Simulation summary

hexagonal La2O3, iron substitutional on lanthanum, charge +1, spin 3, about Cs symmetry, nucleus: La with 7 O at 2.31 to 2.68 Å, 5.97 Å from the atom with the most spin by r²SCAN on HSE06 geometries (remark: hardly checked against measurements for such a metal; the isotropic part lacks core polarization) -> A_iso(¹³⁹La) 0.28 MHz, b(¹³⁹La) (A∥ = a_iso + 2b) 4.70 MHz